Calculated properties

TiMoN2 (11-20) (P-6m2, #187), d_slab = 7.1 Å; DFT-PBE (remark: doubtful: it includes the strain energy of another functional's geometry); surface energy: 2.14 J/m²
ordered CdS0.5Te0.5 (11-20) (P3m1, #156), d_slab = 8.7 Å; DFT-HSE06; computed band gap: 2.43 eV